scandium trialuminide (Pm-3m, #221), Cu diffusion via vacancies, substitutional on the Al site, paired with V_Al
functional: RPBE on r²SCAN geometries
remark: not checked against measurements; activation energies built on it missed their lab check
migration barrier (in all three dimensions): 0.99 eV
top of the highest hop in which the guest moves (above the lowest guest-vacancy pair): 0.94 eV

wurtzite gallium nitride (P6_3mc, #186), migration of the As interstitial, path: the lowest for long-range travel within one plane, charge +3
functional: r²SCAN
remark: not checked against measurements
migration barrier: 0.98 eV

NiSi (Pnma), Ag migration by the interstitial mechanism, axes b < a < c
functional: r²SCAN
remark: not checked against measurements
migration barrier (along [010]): 2.24 eV
migration barrier (within the (100) plane): 2.46 eV
migration barrier (in all three dimensions): 2.52 eV
solution energy at the highest saddle (against bulk Ag): 5.07 eV

tungsten disilicide (I4/mmm, #139), Li diffusion via vacancies, substitutional on the Si site, paired with V_Si
functional: optB86b-vdW on r²SCAN geometries
remark: not checked against measurements; activation energies built on it missed their lab check
migration barrier (within the (001) plane): 0.34 eV
upper bound on the migration barrier (in all three dimensions): 2.05 eV
top of the highest hop in which the guest moves (above the lowest guest-vacancy pair): 0.30 eV

tantalum (Im-3m, #229), migration of the Ag interstitial
functional: r²SCAN
remark: not checked against measurements; activation energies built on it missed their lab check
migration barrier (in all three dimensions): 0.11 eV

wurtzite AlN (P63mc), O migration by the interstitial mechanism, path: the lowest for long-range travel within one plane, charge -2
functional: PBEsol
remark: not checked against measurements
migration barrier: 1.11 eV
migration volume (positive if pressure raises the barrier): 2.7 Å³
slope of the migration barrier with tensile biaxial strain in the (001) plane: -63 meV/%
slope of the migration barrier with tensile strain under uniaxial stress along [100] (minimum over orientations): -77 meV/%
slope of the migration barrier with tensile strain under uniaxial stress along [100] (maximum over orientations): 26 meV/%

NiAl (Pm-3m), Ag migration by the vacancy mechanism, on Al's site, paired with a vacancy of Al
functional: optB86b-vdW on r²SCAN geometries
remark: not checked against measurements; activation energies built on it missed their lab check
migration barrier (in all three dimensions): 2.14 eV
top of the highest hop in which the guest moves (above the lowest guest-vacancy pair): 2.14 eV

Mo2N (I41/amd), Ru migration by the vacancy mechanism, on Mo's site, paired with a vacancy of Mo
functional: RPBE on r²SCAN geometries
remark: not checked against measurements; the host's order may not be its lowest; the perfect host can distort, which makes this less sure; the ideal crystal is unstable in this method; a lower path may be missing; activation energies built on it missed their lab check
migration barrier (within the (001) plane): 2.50 eV
upper bound on the migration barrier (in all three dimensions): 2.51 eV
top of the highest hop in which the guest moves (above the lowest guest-vacancy pair): 2.19 eV